First-principles data

compound; symmetry; theory; result
ordered Zr0.25Ti1.75N; Amm2; DFT-PBE; energy of formation -1.28 eV/atom
ordered Cd0.4Zn0.6S; R3m; AM05; volume 21.9 Å³/atom